DFT results

gaseous Al(CH3)2Cl, 10 Pa in 100 Pa of N2 by unimolecular rate theory on r2SCAN-D4//PBE0-D3(BJ) (remark: the same calculation in ωB97M-V missed its lab check on main-group rates; faster routes may be missing) => log10 of the upper limit to the total single-step unimolecular decomposition rate in s⁻¹ at 100 °C -29.3, log10 of the upper limit to the total single-step unimolecular decomposition rate in s⁻¹ at 200 °C -18.0, log10 of the upper limit to the total single-step unimolecular decomposition rate in s⁻¹ at 300 °C -11.5, log10 of the upper limit to the total single-step unimolecular decomposition rate in s⁻¹ at 400 °C -7.2, lower-limit temperature for total one-step unimolecular decomposition at 0.01 s⁻¹ 580 °C
gaseous Cu(P(CH3)3)Cp, 10 Pa in 100 Pa of N2 by unimolecular rate theory on r2SCAN-D4//PBE0-D3(BJ) (remark: the same calculation in ωB97M-V missed its lab check on main-group rates) => log10 of the upper limit to the total single-step unimolecular decomposition rate in s⁻¹ at 100 °C -17.1, log10 of the upper limit to the total single-step unimolecular decomposition rate in s⁻¹ at 200 °C -9.5, log10 of the upper limit to the total single-step unimolecular decomposition rate in s⁻¹ at 300 °C -4.5, log10 of the upper limit to the total single-step unimolecular decomposition rate in s⁻¹ at 400 °C -1.1, lower-limit temperature for total one-step unimolecular decomposition at 0.01 s⁻¹ 370 °C
gaseous CoCl2, 10 Pa in 100 Pa of N2 by unimolecular rate theory on CCSD(T)//PBE0-D3(BJ) (remark: the same calculation in ωB97M-V missed its lab check on main-group rates; faster routes may be missing; a large T1 diagnostic) => log10 of the upper limit to the total single-step unimolecular decomposition rate in s⁻¹ at 100 °C -51.0, log10 of the upper limit to the total single-step unimolecular decomposition rate in s⁻¹ at 200 °C -36.7, log10 of the upper limit to the total single-step unimolecular decomposition rate in s⁻¹ at 300 °C -27.6, log10 of the upper limit to the total single-step unimolecular decomposition rate in s⁻¹ at 400 °C -21.9
gaseous MoO2Cl, 10 Pa in 100 Pa of N2 by unimolecular rate theory on CCSD(T)//PBE0-D3(BJ) (remark: the same calculation in ωB97M-V missed its lab check on main-group rates; a large T1 diagnostic) => log10 of the upper limit to the total single-step unimolecular decomposition rate in s⁻¹ at 100 °C -47.7, log10 of the upper limit to the total single-step unimolecular decomposition rate in s⁻¹ at 200 °C -34.9, log10 of the upper limit to the total single-step unimolecular decomposition rate in s⁻¹ at 300 °C -26.7, log10 of the upper limit to the total single-step unimolecular decomposition rate in s⁻¹ at 400 °C -20.9
gaseous Al(CH3)ClF, 10 Pa in 100 Pa of N2 by unimolecular rate theory on CCSD(T)//PBE0-D3(BJ) (remark: the same calculation in ωB97M-V missed its lab check on main-group rates) => log10 of the upper limit to the total single-step unimolecular decomposition rate in s⁻¹ at 100 °C -31.4, log10 of the upper limit to the total single-step unimolecular decomposition rate in s⁻¹ at 200 °C -21.1, log10 of the upper limit to the total single-step unimolecular decomposition rate in s⁻¹ at 300 °C -14.5, log10 of the upper limit to the total single-step unimolecular decomposition rate in s⁻¹ at 400 °C -10.1, lower-limit temperature for total one-step unimolecular decomposition at 0.01 s⁻¹ 740 °C
gaseous BBr3, 10 Pa in 100 Pa of N2 by unimolecular rate theory on ωB97M-V//PBE0-D3(BJ) (remark: this method missed its lab check on main-group rates) => log10 of the upper limit to the total single-step unimolecular decomposition rate in s⁻¹ at 100 °C -43.3, log10 of the upper limit to the total single-step unimolecular decomposition rate in s⁻¹ at 200 °C -31.5, log10 of the upper limit to the total single-step unimolecular decomposition rate in s⁻¹ at 300 °C -23.9, log10 of the upper limit to the total single-step unimolecular decomposition rate in s⁻¹ at 400 °C -18.6
gaseous Mo(CH2CHCHCH2)3, 10 Pa in 100 Pa of N2 by unimolecular rate theory on CCSD(T)//PBE0-D3(BJ) (remark: the same calculation in ωB97M-V missed its lab check on main-group rates; the fastest channel needs a change of spin, so may be far slower; a ground state's spin is unsure) => log10 of the upper limit to the total single-step unimolecular decomposition rate in s⁻¹ at 100 °C -4.4, log10 of the upper limit to the total single-step unimolecular decomposition rate in s⁻¹ at 200 °C 1.0, log10 of the upper limit to the total single-step unimolecular decomposition rate in s⁻¹ at 300 °C 4.5, log10 of the upper limit to the total single-step unimolecular decomposition rate in s⁻¹ at 400 °C 6.1, lower-limit temperature for total one-step unimolecular decomposition at 0.01 s⁻¹ 140 °C
gaseous CH3CH2C(O)CHCHCCH, 10 Pa in 100 Pa of N2 by unimolecular rate theory on PBE0-D3(BJ) (remark: the same calculation in ωB97M-V missed its lab check on main-group rates; faster routes may be missing) => log10 of the upper limit to the total single-step unimolecular decomposition rate in s⁻¹ at 100 °C -21.2, log10 of the upper limit to the total single-step unimolecular decomposition rate in s⁻¹ at 200 °C -12.3, log10 of the upper limit to the total single-step unimolecular decomposition rate in s⁻¹ at 300 °C -6.5, log10 of the upper limit to the total single-step unimolecular decomposition rate in s⁻¹ at 400 °C -2.5, lower-limit temperature for total one-step unimolecular decomposition at 0.01 s⁻¹ 415 °C
gaseous CH3CH(CH3)CH2CH(CH3)CH3, 10 Pa in 100 Pa of N2 by unimolecular rate theory on r2SCAN-D4//PBE0-D3(BJ) (remark: the same calculation in ωB97M-V missed its lab check on main-group rates) => log10 of the upper limit to the total single-step unimolecular decomposition rate in s⁻¹ at 100 °C -23.2, log10 of the upper limit to the total single-step unimolecular decomposition rate in s⁻¹ at 200 °C -13.8, log10 of the upper limit to the total single-step unimolecular decomposition rate in s⁻¹ at 300 °C -7.7, log10 of the upper limit to the total single-step unimolecular decomposition rate in s⁻¹ at 400 °C -3.4, lower-limit temperature for total one-step unimolecular decomposition at 0.01 s⁻¹ 440 °C
gaseous WOF, 10 Pa in 100 Pa of N2 by unimolecular rate theory on PBE0-D3(BJ) (remark: the same calculation in ωB97M-V missed its lab check on main-group rates; spin-orbit coupling is treated only roughly; a ground state's spin is unsure) => log10 of the upper limit to the total single-step unimolecular decomposition rate in s⁻¹ at 100 °C -71.1, log10 of the upper limit to the total single-step unimolecular decomposition rate in s⁻¹ at 200 °C -54.0, log10 of the upper limit to the total single-step unimolecular decomposition rate in s⁻¹ at 300 °C -42.9, log10 of the upper limit to the total single-step unimolecular decomposition rate in s⁻¹ at 400 °C -35.1
gaseous CH3CCC(CH3)O, 10 Pa in 100 Pa of N2 by unimolecular rate theory on PBE0-D3(BJ) (remark: the same calculation in ωB97M-V missed its lab check on main-group rates; faster routes may be missing) => log10 of the upper limit to the total single-step unimolecular decomposition rate in s⁻¹ at 100 °C -28.5, log10 of the upper limit to the total single-step unimolecular decomposition rate in s⁻¹ at 200 °C -18.5, log10 of the upper limit to the total single-step unimolecular decomposition rate in s⁻¹ at 300 °C -12.0, log10 of the upper limit to the total single-step unimolecular decomposition rate in s⁻¹ at 400 °C -7.5, lower-limit temperature for total one-step unimolecular decomposition at 0.01 s⁻¹ 580 °C
gaseous ZrF4, 10 Pa in 100 Pa of N2 by unimolecular rate theory on ωB97M-V//PBE0-D3(BJ) (remark: this method missed its lab check on main-group rates; faster routes may be missing) => log10 of the upper limit to the total single-step unimolecular decomposition rate in s⁻¹ at 100 °C -74.7, log10 of the upper limit to the total single-step unimolecular decomposition rate in s⁻¹ at 200 °C -54.4, log10 of the upper limit to the total single-step unimolecular decomposition rate in s⁻¹ at 300 °C -41.9, log10 of the upper limit to the total single-step unimolecular decomposition rate in s⁻¹ at 400 °C -33.3
gaseous AlCp, 10 Pa in 100 Pa of N2 by unimolecular rate theory on PBE0-D3(BJ) (remark: the same calculation in ωB97M-V missed its lab check on main-group rates) => log10 of the upper limit to the total single-step unimolecular decomposition rate in s⁻¹ at 100 °C -36.5, log10 of the upper limit to the total single-step unimolecular decomposition rate in s⁻¹ at 200 °C -25.0, log10 of the upper limit to the total single-step unimolecular decomposition rate in s⁻¹ at 300 °C -17.5, log10 of the upper limit to the total single-step unimolecular decomposition rate in s⁻¹ at 400 °C -12.2, lower-limit temperature for total one-step unimolecular decomposition at 0.01 s⁻¹ 750 °C
gaseous CHCCHCHCCH, 10 Pa in 100 Pa of N2 by unimolecular rate theory on CCSD(T)//PBE0-D3(BJ) (remark: the same calculation in ωB97M-V missed its lab check on main-group rates; faster routes may be missing) => log10 of the upper limit to the total single-step unimolecular decomposition rate in s⁻¹ at 100 °C -42.9, log10 of the upper limit to the total single-step unimolecular decomposition rate in s⁻¹ at 200 °C -30.1, log10 of the upper limit to the total single-step unimolecular decomposition rate in s⁻¹ at 300 °C -21.7, log10 of the upper limit to the total single-step unimolecular decomposition rate in s⁻¹ at 400 °C -15.8
gaseous Ru(Me-amd)2(CO)2, 10 Pa in 100 Pa of N2, Me-amd: N,N'-dimethylacetamidinate by unimolecular rate theory on PBE0-D3(BJ) (remark: the same calculation in ωB97M-V missed its lab check on main-group rates) => log10 of the upper limit to the total single-step unimolecular decomposition rate in s⁻¹ at 100 °C -6.9, log10 of the upper limit to the total single-step unimolecular decomposition rate in s⁻¹ at 200 °C -1.3, log10 of the upper limit to the total single-step unimolecular decomposition rate in s⁻¹ at 300 °C 2.1, log10 of the upper limit to the total single-step unimolecular decomposition rate in s⁻¹ at 400 °C 4.5, lower-limit temperature for total one-step unimolecular decomposition at 0.01 s⁻¹ 185 °C
gaseous RuCl4, 10 Pa in 100 Pa of N2 by unimolecular rate theory on r2SCAN-D4//PBE0-D3(BJ) (remark: the same calculation in ωB97M-V missed its lab check on main-group rates; the fastest channel needs a change of spin, so may be far slower; a ground state's spin is unsure) => log10 of the upper limit to the total single-step unimolecular decomposition rate in s⁻¹ at 100 °C -20.6, log10 of the upper limit to the total single-step unimolecular decomposition rate in s⁻¹ at 200 °C -12.3, log10 of the upper limit to the total single-step unimolecular decomposition rate in s⁻¹ at 300 °C -7.9, log10 of the upper limit to the total single-step unimolecular decomposition rate in s⁻¹ at 400 °C -4.9, lower-limit temperature for total one-step unimolecular decomposition at 0.01 s⁻¹ 540 °C
gaseous MoF3, 10 Pa in 100 Pa of N2 by unimolecular rate theory on CCSD(T)//PBE0-D3(BJ) (remark: the same calculation in ωB97M-V missed its lab check on main-group rates) => log10 of the upper limit to the total single-step unimolecular decomposition rate in s⁻¹ at 100 °C -58.2, log10 of the upper limit to the total single-step unimolecular decomposition rate in s⁻¹ at 200 °C -43.2, log10 of the upper limit to the total single-step unimolecular decomposition rate in s⁻¹ at 300 °C -33.4, log10 of the upper limit to the total single-step unimolecular decomposition rate in s⁻¹ at 400 °C -26.6
gaseous CH4, 10 Pa in 100 Pa of N2 by unimolecular rate theory on r2SCAN-D4//PBE0-D3(BJ) (remark: the same calculation in ωB97M-V missed its lab check on main-group rates) => log10 of the upper limit to the total single-step unimolecular decomposition rate in s⁻¹ at 100 °C -45.4, log10 of the upper limit to the total single-step unimolecular decomposition rate in s⁻¹ at 200 °C -33.2, log10 of the upper limit to the total single-step unimolecular decomposition rate in s⁻¹ at 300 °C -25.2, log10 of the upper limit to the total single-step unimolecular decomposition rate in s⁻¹ at 400 °C -19.6
gaseous Ni(PF3)4, 10 Pa in 100 Pa of N2 by unimolecular rate theory on PBE0-D3(BJ) (remark: the same calculation in ωB97M-V missed its lab check on main-group rates) => log10 of the upper limit to the total single-step unimolecular decomposition rate in s⁻¹ at 100 °C -0.3, log10 of the upper limit to the total single-step unimolecular decomposition rate in s⁻¹ at 200 °C 4.2, log10 of the upper limit to the total single-step unimolecular decomposition rate in s⁻¹ at 300 °C 6.2, log10 of the upper limit to the total single-step unimolecular decomposition rate in s⁻¹ at 400 °C 6.6, lower-limit temperature for total one-step unimolecular decomposition at 0.01 s⁻¹ 70 °C
gaseous Al(CH3)2Cp, 10 Pa in 100 Pa of N2 by unimolecular rate theory on PBE0-D3(BJ) (remark: the same calculation in ωB97M-V missed its lab check on main-group rates) => log10 of the upper limit to the total single-step unimolecular decomposition rate in s⁻¹ at 100 °C -24.8, log10 of the upper limit to the total single-step unimolecular decomposition rate in s⁻¹ at 200 °C -15.9, log10 of the upper limit to the total single-step unimolecular decomposition rate in s⁻¹ at 300 °C -9.8, log10 of the upper limit to the total single-step unimolecular decomposition rate in s⁻¹ at 400 °C -5.5, lower-limit temperature for total one-step unimolecular decomposition at 0.01 s⁻¹ 510 °C
gaseous N2H4, 10 Pa in 100 Pa of N2 by unimolecular rate theory on PBE0-D3(BJ) (remark: the same calculation in ωB97M-V missed its lab check on main-group rates; faster routes may be missing) => log10 of the upper limit to the total single-step unimolecular decomposition rate in s⁻¹ at 100 °C -23.8, log10 of the upper limit to the total single-step unimolecular decomposition rate in s⁻¹ at 200 °C -16.1, log10 of the upper limit to the total single-step unimolecular decomposition rate in s⁻¹ at 300 °C -11.1, log10 of the upper limit to the total single-step unimolecular decomposition rate in s⁻¹ at 400 °C -7.6, lower-limit temperature for total one-step unimolecular decomposition at 0.01 s⁻¹ 675 °C
gaseous CH3CH2NHCH3, 10 Pa in 100 Pa of N2 by unimolecular rate theory on CCSD(T)//PBE0-D3(BJ) (remark: the same calculation in ωB97M-V missed its lab check on main-group rates) => log10 of the upper limit to the total single-step unimolecular decomposition rate in s⁻¹ at 100 °C -25.9, log10 of the upper limit to the total single-step unimolecular decomposition rate in s⁻¹ at 200 °C -17.5, log10 of the upper limit to the total single-step unimolecular decomposition rate in s⁻¹ at 300 °C -11.6, log10 of the upper limit to the total single-step unimolecular decomposition rate in s⁻¹ at 400 °C -7.1, lower-limit temperature for total one-step unimolecular decomposition at 0.01 s⁻¹ 565 °C
gaseous Cu(hfac)2, 10 Pa in 100 Pa of N2, hfac: hexafluoroacetylacetonate by unimolecular rate theory on ωB97M(2)//PBE0-D3(BJ) (remark: the same calculation in ωB97M-V missed its lab check on main-group rates) => log10 of the upper limit to the total single-step unimolecular decomposition rate in s⁻¹ at 100 °C -16.5, log10 of the upper limit to the total single-step unimolecular decomposition rate in s⁻¹ at 200 °C -8.5, log10 of the upper limit to the total single-step unimolecular decomposition rate in s⁻¹ at 300 °C -3.4, log10 of the upper limit to the total single-step unimolecular decomposition rate in s⁻¹ at 400 °C 0.3, lower-limit temperature for total one-step unimolecular decomposition at 0.01 s⁻¹ 335 °C
gaseous cyclo[C(CH2CH3)CH2CH2CH2CH], 10 Pa in 100 Pa of N2 by unimolecular rate theory on PBE0-D3(BJ) (remark: the same calculation in ωB97M-V missed its lab check on main-group rates; faster routes may be missing) => log10 of the upper limit to the total single-step unimolecular decomposition rate in s⁻¹ at 100 °C -20.3, log10 of the upper limit to the total single-step unimolecular decomposition rate in s⁻¹ at 200 °C -13.2, log10 of the upper limit to the total single-step unimolecular decomposition rate in s⁻¹ at 300 °C -8.4, log10 of the upper limit to the total single-step unimolecular decomposition rate in s⁻¹ at 400 °C -4.5, lower-limit temperature for total one-step unimolecular decomposition at 0.01 s⁻¹ 480 °C
gaseous MoOCl4, 10 Pa in 100 Pa of N2 by unimolecular rate theory on ωB97M-V//PBE0-D3(BJ) (remark: this method missed its lab check on main-group rates) => log10 of the upper limit to the total single-step unimolecular decomposition rate in s⁻¹ at 100 °C -8.4, log10 of the upper limit to the total single-step unimolecular decomposition rate in s⁻¹ at 200 °C -3.8, log10 of the upper limit to the total single-step unimolecular decomposition rate in s⁻¹ at 300 °C -0.9, log10 of the upper limit to the total single-step unimolecular decomposition rate in s⁻¹ at 400 °C 1.0, lower-limit temperature for total one-step unimolecular decomposition at 0.01 s⁻¹ 255 °C
gaseous OCHCHCO, 10 Pa in 100 Pa of N2 by unimolecular rate theory on CCSD(T)//PBE0-D3(BJ) (remark: the same calculation in ωB97M-V missed its lab check on main-group rates; faster routes may be missing; the fastest channel needs a change of spin, so may be far slower; a species has a lower, rearranged form) => log10 of the upper limit to the total single-step unimolecular decomposition rate in s⁻¹ at 100 °C -25.7, log10 of the upper limit to the total single-step unimolecular decomposition rate in s⁻¹ at 200 °C -17.0, log10 of the upper limit to the total single-step unimolecular decomposition rate in s⁻¹ at 300 °C -11.5, log10 of the upper limit to the total single-step unimolecular decomposition rate in s⁻¹ at 400 °C -7.6, lower-limit temperature for total one-step unimolecular decomposition at 0.01 s⁻¹ 645 °C
gaseous CH3N(CH3)CH2CHNCH3, 10 Pa in 100 Pa of N2 by unimolecular rate theory on ωB97M-V//PBE0-D3(BJ) (remark: this method missed its lab check on main-group rates; faster routes may be missing) => log10 of the upper limit to the total single-step unimolecular decomposition rate in s⁻¹ at 100 °C -18.9, log10 of the upper limit to the total single-step unimolecular decomposition rate in s⁻¹ at 200 °C -10.7, log10 of the upper limit to the total single-step unimolecular decomposition rate in s⁻¹ at 300 °C -5.3, log10 of the upper limit to the total single-step unimolecular decomposition rate in s⁻¹ at 400 °C -1.5, lower-limit temperature for total one-step unimolecular decomposition at 0.01 s⁻¹ 385 °C
gaseous Al(MeCp)Cl2, 10 Pa in 100 Pa of N2 by unimolecular rate theory on CCSD(T)//PBE0-D3(BJ) (remark: the same calculation in ωB97M-V missed its lab check on main-group rates) => log10 of the upper limit to the total single-step unimolecular decomposition rate in s⁻¹ at 100 °C -16.6, log10 of the upper limit to the total single-step unimolecular decomposition rate in s⁻¹ at 200 °C -10.4, log10 of the upper limit to the total single-step unimolecular decomposition rate in s⁻¹ at 300 °C -6.3, log10 of the upper limit to the total single-step unimolecular decomposition rate in s⁻¹ at 400 °C -3.4, lower-limit temperature for total one-step unimolecular decomposition at 0.01 s⁻¹ 460 °C
gaseous H2O, 10 Pa in 100 Pa of N2 by unimolecular rate theory on ωB97M-V//PBE0-D3(BJ) (remark: this method missed its lab check on main-group rates) => log10 of the upper limit to the total single-step unimolecular decomposition rate in s⁻¹ at 100 °C -59.8, log10 of the upper limit to the total single-step unimolecular decomposition rate in s⁻¹ at 200 °C -45.4, log10 of the upper limit to the total single-step unimolecular decomposition rate in s⁻¹ at 300 °C -36.0, log10 of the upper limit to the total single-step unimolecular decomposition rate in s⁻¹ at 400 °C -29.4
gaseous ZrI4, 10 Pa in 100 Pa of N2 by unimolecular rate theory on ωB97M-V//PBE0-D3(BJ) (remark: this method missed its lab check on main-group rates) => log10 of the upper limit to the total single-step unimolecular decomposition rate in s⁻¹ at 100 °C -25.6, log10 of the upper limit to the total single-step unimolecular decomposition rate in s⁻¹ at 200 °C -17.0, log10 of the upper limit to the total single-step unimolecular decomposition rate in s⁻¹ at 300 °C -11.6, log10 of the upper limit to the total single-step unimolecular decomposition rate in s⁻¹ at 400 °C -8.0, lower-limit temperature for total one-step unimolecular decomposition at 0.01 s⁻¹ 690 °C
gaseous WO2Cl, 10 Pa in 100 Pa of N2 by unimolecular rate theory on ωB97M-V//PBE0-D3(BJ) (remark: this method missed its lab check on main-group rates; spin-contaminated) => log10 of the upper limit to the total single-step unimolecular decomposition rate in s⁻¹ at 100 °C -51.7, log10 of the upper limit to the total single-step unimolecular decomposition rate in s⁻¹ at 200 °C -38.1, log10 of the upper limit to the total single-step unimolecular decomposition rate in s⁻¹ at 300 °C -29.3, log10 of the upper limit to the total single-step unimolecular decomposition rate in s⁻¹ at 400 °C -23.1
gaseous SiBr3Cl, 10 Pa in 100 Pa of N2 by unimolecular rate theory on r2SCAN-D4//PBE0-D3(BJ) (remark: the same calculation in ωB97M-V missed its lab check on main-group rates) => log10 of the upper limit to the total single-step unimolecular decomposition rate in s⁻¹ at 100 °C -32.8, log10 of the upper limit to the total single-step unimolecular decomposition rate in s⁻¹ at 200 °C -22.7, log10 of the upper limit to the total single-step unimolecular decomposition rate in s⁻¹ at 300 °C -16.3, log10 of the upper limit to the total single-step unimolecular decomposition rate in s⁻¹ at 400 °C -11.9